Calculated properties

At the r²SCAN level, CaC2 (space group #166) shows a mean atoms-in-molecules (AIM) basin volume for Ca of 13.3 Å^3 and a mean atoms-in-molecules (AIM) basin volume for C of 18.7 Å^3.